compound & space group & case & theory & remark & result \\
\hline
Zn2MgAs2 (01-11) surface & P-3m1, #164 & - & r2SCAN & - & E_surf 0.62 J m-2 \\
ZnNi4B4 & Immm, #71 & - & r2SCAN & - & cell volume per atom 8.6 Å³ per atom \\
SrCa3Y2Hf8Cu3Te6 & I4/mmm & - & r2SCAN & - & surface energy γ of the lowest-energy face in its most stable termination 0.29 J m-2; electron work function for the energetically most favorable surface orientation and termination 2.59 eV \\
Ir2Pb2O7 (331) surface & Fd-3m, #227 & - & r2SCAN & may be polar & E_surf 1.25 J m-2 \\
MoSc2Si2 & C2/m, #12 & - & r2SCAN & - & formation energy -0.68 eV atom⁻¹ \\
rock-salt ScSe & Fm-3m, #225 & - & r2SCAN & - & ⟨γ⟩_Wulff 0.44 J m-2; Wulff area fraction of the main facet family 100 %; Wulff shape flatness 1; elongation of the equilibrium crystal shape 1; energy of formation for a particle 5 nanometres in size -1.718 eV atom⁻¹ \\
Ti2InLaSb2O12 & P2/c, #13 & - & r2SCAN & - & net magnetization 0.00 μB per atom \\
TaCo2Si & Fm-3m, #225 & elements: metals & r2SCAN & - & formation energy of the most stable exchange antisite pair 0.58 eV \\
Sc2YO4 & Pnma, #62 & - & r2SCAN & - & net magnetization 0.00 μB per atom \\
Cr4Ni3O9 (112) surface & C2/c, #15 & - & r2SCAN & - & IP 5.00 eV \\
Sc3KS4 & R-3m, #166 & - & r²SCAN+rVV10 & - & formation energy -2.10 eV atom⁻¹ \\
Sn4SbTe2 & R-3m & - & r2SCAN & - & electron mean free path–resistivity product λρ_0 75.8 10⁻¹⁶ Ω m²; resistivity–mean free path product along the most favorable axis 59.6 10⁻¹⁶ Ω m²; resistivity scaling figure of merit ρ0 × λ (worst axis) 166.0 10⁻¹⁶ Ω m²; transport spin polarization (negative if minority spins dominate) 0.00 % \\